When Ra2BaIrO6 in R-3 is calculated with r2SCAN meta-GGA, the energy cost of O2 loss is 4.14 eV per molecule and the first-stage gravimetric O2 release capacity is 4.6 %.